First-principles data

| Crystal | Space group | Functional | Remark | Result |
|---|---|---|---|---|
| BaCo₃V₂O₈(OH)₂ | R-3m | r²SCAN+U | has imaginary modes; without LO-TO splitting | highest-frequency Γ mode without LO–TO splitting 3129 cm^-1 |
| Zn₂SiS₄ | I-42m | r2SCAN meta-GGA | signs depend on the cell's orientation | e14 component of the piezoelectric stress tensor 0.11 C/m2; e36 component of the piezoelectric stress tensor 0.17 C/m2 |